Calculated properties

According to r2SCAN meta-GGA, the (0 0 1) face of C11b Ti₂Pd has a surface energy of 1.96 J/m^2.
At the r2SCAN meta-GGA level, the (010) surface of Ba4ScRh5 (Cmmm) shows a surface energy of 0.20 J/m^2.
According to r2SCAN+rVV10, the (0 0 1) face of BaPb(OH)₄ (P2, monoclinic) has a surface energy of 0.18 J/m^2.
At the r2SCAN+rVV10 level, the (110) surface of NbRh3 (Pm-3m) shows a surface energy of 3.14 J/m^2.
At the r2SCAN meta-GGA level, the (102) surface of LiBeN (P4/nmm) shows a surface energy of 1.12 J/m^2.
At the DFT (PBE) level, the (1 1 0) face of VSb₂ (I4/mcm, tetragonal) (alternative slab cut) shows a surface energy of 0.59 J/m^2.
At the r2SCAN+rVV10 level, the (110) surface of CaPt (Pm-3m) shows a surface energy of 1.06 J/m^2.
According to r2SCAN+rVV10, the (101̄1) face of SrMo₂N₃ (P6̄m2, hexagonal) (remark: perhaps lowered by a distortion) has a surface energy of 1.26 J/m^2.
According to r2SCAN meta-GGA, the (0 0 1) face of KIr₂Ge₂ (I4/mmm, tetragonal) has a surface energy of 0.39 J/m^2.
According to r2SCAN+rVV10, the (001) surface of H-LaBO3 (P21/m) has a surface energy of 0.84 J/m^2.
At the r2SCAN+rVV10 level, the (1 0 0) face of BaIr₂Ge₂ (P2₁/c, monoclinic) shows a surface energy of 1.28 J/m^2.
At the r2SCAN+rVV10 level, the (1 1 0) face of BaSiH₂ (Pnma, orthorhombic) shows a surface energy of 0.66 J/m^2.
At the DFT (PBE) level, the (0001) face of Y₅Si₃H (P6₃/mcm, hexagonal) shows a surface energy of 1.09 J/m^2.
According to DFT (PBE), the (110) surface of OsAl (Pm-3m) has a surface energy of 2.41 J/m^2.
According to DFT (PBE), the (0001) face of Sb₂S₃ (P3̄m1, trigonal) has a surface energy of 0.01 J/m^2.
At the r2SCAN+rVV10 level, the (0 1 0) face of Mo₂Zn₃B₂ (Cmmm, orthorhombic) (alternative slab cut) shows a surface energy of 1.51 J/m^2.
At the r2SCAN+rVV10 level, the (1 1 1) face of PtIrCl₈ (C222, orthorhombic) (remark: may be polar) shows a surface energy of 0.31 J/m^2.
According to r2SCAN+rVV10, the (1 2 1) face of LuAu₄ (I4/m, tetragonal) has a surface energy of 1.44 J/m^2.
According to DFT (PBE), the (101̄0) face of Th₇Ni₃ (P6₃mc, hexagonal) (non-spin-polarized) has a surface energy of 1.16 J/m^2.
At the r2SCAN meta-GGA level, the (1 1 1) face of NaNi₂As₂ (C2/m, monoclinic) (non-spin-polarized) shows a surface energy of 0.65 J/m^2.
According to DFT (PBE), the (111) surface of BaZn (Pm-3m) has a surface energy of 0.47 J/m^2.
According to r2SCAN meta-GGA, the (1 0 0) face of PtSi₅₃ (F4̄3m, cubic) has a surface energy of 1.63 J/m^2.
According to DFT (PBE), the (011̄5) face of K₄Au₇Ge₂ (R3̄m, rhombohedral) has a surface energy of 0.36 J/m^2.
At the r2SCAN+rVV10 level, the (0001) surface of LiAs4O6I (P6/mmm) (another cut) (remark: perhaps lowered by a distortion) shows a surface energy of 0.72 J/m^2.
At the DFT (PBE) level, the (1 0 0) face of inverse perovskite Ba₃PbO (Pm3̄m, cubic) shows a surface energy of 0.52 J/m^2.
At the r2SCAN+rVV10 level, the (1 1 2) face of Cs₂SnBrF₅ (I4mm, tetragonal) shows a surface energy of 0.18 J/m^2.
At the DFT (PBE) level, the (2 1 1) face of AuBe (Pm3̄m, cubic) shows a surface energy of 1.01 J/m^2.
At the r2SCAN+rVV10 level, the (0001) face of CsC₆ (R3̄m, rhombohedral) (alternative slab cut) shows a surface energy of 0.43 J/m^2.
At the r2SCAN meta-GGA level, the (0001) face of Hf₂TiSe₂S₄ (R3̄m, rhombohedral) shows a surface energy of 0.04 J/m^2.
According to DFT (PBE), the (111) surface of CeRh2In (Fm-3m) has a surface energy of 0.99 J/m^2.
According to DFT (PBE), the (0001) surface of KY2Ga6 (P6/mmm) has a surface energy of 0.35 J/m^2.
At the r2SCAN meta-GGA level, the (001) surface of Ir5Ga4Sn (P4/mmm) (another cut) shows a surface energy of 1.33 J/m^2.